Computed values

Q: What does LDA give for a (001)-oriented monoclinic ordered Ge₀.₄Si₀.₆ surface (#12) (5.3 Å film with H-terminated surfaces)?
A: The calculated E_g^dir is 2.254 eV.

Q: What does PBE0@PBE give for a (110)-oriented InP surface (film thickness 6.3 Å)?
A: The ionisation energy is 6.0 eV.
Experimentally, the (110) surface of InP (F-43m) has an ionisation energy of 5.69 eV (zincblende, (110) face, 300 K, photoemission).

Q: What does r²SCAN give for triclinic ScInGa₂Al₄O₁₂ (#1)?
A: The calculated energy band gap is 4.1 eV.

Q: What does r²SCAN give for Bi4O4TeSe (Cmmm)?
A: The hole effective mass (harmonic mean over directions) is 0.431 m0 and the energy of mixing ΔE_mix (reference states: Bi₂O₂Se and Bi₂O₂Te, both in space group I4/mmm) is 7.941 meV per atom.